Formula & Symmetry & measured & Functional & Remark & Result \\
\hline
K2SrNb6Cl18 & R-3 & - & r2SCAN shifted to the HSE06 gap & - & theoretical onset above band gap 0.00 eV; onset of direct absorption at 10 per μm 1.59 eV; direct absorption at 589 nm 0.00 per μm; efficiency of an ideal solar cell 0.5 μm thick by direct absorption 16.6 % \\
Y8NiZn2 & C2/m & - & DFT (r2SCAN) & - & volume 26.6 Å³ per atom \\
Co$_2$TaTe$_2$ & Pnma, no. 62 & - & r2SCAN+rVV10 & - & mean Bader charge (Co) -0.36 e; mean Bader charge (Ta) 1.32 e; mean Bader charge (Te) -0.30 e \\
K$_2$CrPu$_3$O$_{12}$ & C2/m, no. 12 & - & DFT (r2SCAN) & - & nearest neighbours (Pu–O) 1.90 Å; nearest neighbours (Cr–O) 1.91 Å; nearest neighbours (K–O) 2.82 Å \\
Mn$_5$GaSe$_8$ & F$\bar{4}$3m, no. 216 & - & DFT (r2SCAN) & metallic, and in good metals electrons carry most of the heat & bulk over shear modulus 3.47; longitudinal sound speed 4.11 km/s; transverse sound speed 1.87 km/s; mean sound speed 2.11 km/s; Debye temperature 224 K; minimum lattice thermal conductivity 0.55 W/(m K) \\
MnCr$_2$SnO$_6$ & R3, no. 146 & - & r2SCAN+U & - & hole mass (in the ab plane) 11 m_e; hole mass (along c) 2.8 m_e \\
CaRuRhSi$_2$ & I$\bar{4}$m2, no. 119 & - & DFT (r2SCAN) & - & formation energy -0.93 eV per atom \\
Ba$_{12}$SrCa$_3$Ru$_8$O$_{36}$ & P$\bar{3}$m1, no. 164 & - & DFT (r2SCAN) & - & field gradient Vzz (Sr) -6.61 ×10²¹ V/m²; field gradient's asymmetry (Sr) 0.00; quadrupole coupling size (Sr) 48.8 MHz; highest NQR line (Sr) 8.13 MHz \\
Cs2PbBr6 & Fm-3m & - & r2SCAN+rVV10 & - & electron density of states mass 0.25 m_e; effective density of conduction states at 300 K 3.2e+18 per cm³; hole mass 1.7 m_e; hole density of states mass 6.4 m_e; effective density of valence states at 300 K 4.1e+20 per cm³; distance to the next valence band 0.00 eV \\
CoPt$_3$ & P4/mmm, no. 123 & - & DFT (r2SCAN) & - & bulk modulus 253 GPa \\
Sc$_4$NiGa & C2/c, no. 15 & - & DFT (r2SCAN) & - & mean Bader charge (Sc) 1.21 e; mean Bader charge (Ni) -2.28 e; mean Bader charge (Ga) -2.55 e \\
ICl & P2$_1$/c, no. 14 & density = 3.85 g/cm³ (298 K), formation enthalpy = -8.4 kcal/mol (298 K) & r2SCAN+rVV10 & - & energy above hull 0.0 meV/atom; cohesive energy 1.63 eV/atom; density 4.05 g/cm³; formation energy with spin-orbit coupling -0.255 eV/atom \\